Calculated properties

amorphous indium gallium oxide with an atomic In:Ga ratio of 2:1, O atom (bonded to 2 In and 1 Ga; 3.72 Å from the defect) at an O vacancy holding two H (charge +2; as one H on metal and a hydroxyl; the missing O was bonded to 3 In and 1 Ga; nearest metals In at 2.1 Å, Ga at 2.1 Å, In at 2.4 Å, In at 2.6 Å and In at 3.3 Å) / r²SCAN (remark: such values missed their lab check; a learned potential made the glass) / C_Q (e²qQ/h) of ¹⁷O: 5.22 MHz / quadrupolar asymmetry parameter η_Q: 0.45
a-In2O3, O atom (neighbours In at 2.08 Å (which has 5 O), In at 2.18 Å (6 O), In at 2.20 Å (5 O)), melt-quench model no. 1, without defects / LAK ΔSCF on r²SCAN geometries (remark: not checked against measurements; a learned potential made the glass) / ΔE_B(O 1s) with respect to the pristine-film O average: -0.02 eV
CHCHCHCCHCHO* + O* → CHCHCHCCHCO* + OH* on Ir(111) / rev-vdW-DF2 / d(C–H) at the transition state for the bond being cleaved: 1.50 Å / transition-state H–O distance for the bond being formed: 1.12 Å / abs(ν_imag) at the TS, rigid slab: 838 cm^-1 / net Bader charge of the adsorbate at the transition state: -1.34 e / change in forward activation energy on including zero-point energy: -0.17 eV
ZnGaInO4 (space group P2/m), Ir_Ga, ordered cation sublattice, most stable configuration taken separately for each charge state / HSE (remark: not checked against measurements) / relaxation volume for q = +2, E_F at the VBM: 10.1 Å³ / V_rel (q = +2, E_F = CBM): 17.5 Å³ / sensitivity of the defect formation energy to biaxial tensile strain in the (001) plane, charge state +2, electron chemical potential at the VBM: 24 meV/% / rate of change of formation energy with axial tensile strain, stress applied along [100] only, charge +2, electron chemical potential at the valence band maximum: -14 meV/%
a-HfO2 (6.7 OH/nm²), reaction [C5H7O2]* + HfCp2Cl2 → Cl* + [C5H7O2]Hf(C5H5)2Cl* (HfCp2Cl2 = dichlorobis(cyclopentadienyl)hafnium) at a full inhibitor layer of acetylacetone (enol) (bound by Hacac + OH* → C5H7O2* + H2O; 3.3 per nm²), 1.19 nm² supercell / r²SCAN+rVV10 (remark: not checked against measurements; from a constrained structure, not a true saddle; one patch of a glass that a learned potential made) / E_TS relative to the separated reactants: 1.49 eV / reaction barrier from the adsorbed state: 2.18 eV
an antiparallel bilayer of SnS2 in AbC AcB stacking, sites lettered from the bottom, anions in capitals, in an applied vertical field D/ε0, positive upward, atoms held fixed / r²SCAN+rVV10 (remark: not checked against measurements) / slope of the potential step versus applied field (out-of-plane electronic polarizability per unit area divided by ε_0): 9.52 Å
wurtzite AlN with Mg on 12.5% of the cation sites and Zr on 12.5% of the cation sites, stress-free, one quasi-random Al36Mg6Zr6N48 cell, single domain / DFT-LDA (remark: not checked against measurements) / piezoelectric tensor component e33: 2.70 C/m2 / piezoelectric tensor component e31: -0.83 C/m2 / piezoelectric tensor component e15: -0.32 C/m2 / piezoelectric modulus e31,f of a laterally clamped film: -2.29 C/m2
gas-phase dissociative ionization e⁻ + SeH(NHMe) → Se(NHMe) + H⁺ + 2 e⁻ / ωB97M-V//ωB97X-D3(BJ) (remark: not checked against measurements) / thermochemical reaction threshold ΔE(0 K): 16.19 eV